DFT results

- LaPdAsO (P4/nmm): r²SCAN density of states at the Fermi level 0.37 per eV per atom
- AlFeHf2 (P4/mmm): r²SCAN density of states at the Fermi level 0.49 per eV per atom
- TiSb2 (C2/m): r²SCAN density of states at the Fermi level 0.73 per eV per atom
- Cu2IrLa8 (C2/m): r²SCAN density of states at the Fermi level 0.81 per eV per atom
- BiCoY4 (P2_1/c): r²SCAN density of states at the Fermi level 0.41 per eV per atom
- Pa7Tl (Fm-3m): r²SCAN density of states at the Fermi level 1.65 per eV per atom
- TlRa2SbO6 (Fm-3m): r²SCAN density of states at the Fermi level 0.016 per eV per atom
- Y4Zn5Zr (P4/mmm): r²SCAN density of states at the Fermi level 0.76 per eV per atom